tetragonal In7AsSb6 [I-4m2, no. 119], Sn(In) center (site 2 of 4), 1 in 14 by r2SCAN => energy of substitution 1.04 eV
rhombohedral PdAl4Si [R-3m, no. 166], Ga(Al) center (4-fold site), 1 in 16 by r2SCAN (remark: doubtful) => energy of substitution 0.13 eV
cubic Fr2AgBiI6 [Fm-3m, no. 225], Pb(Bi) center, 1 in 4 by MS-B86bl (remark: doubtful: it includes the strain energy of another functional's geometry) => energy of substitution -0.05 eV
rhombohedral LiInPb2O6 [R3, no. 146], Hg(In) center, 1 in 4 by r2SCAN => energy of substitution 5.16 eV